Compound & Method & Shortest nearest-neighbour distance across the interface [Å] & Dipole-induced potential shift at the interface [eV] \\
\hline
C2/m Pt3Si(110) on Fm-3m BaSe(100) & r²SCAN+rVV10 & 2.57 & 2.54 \\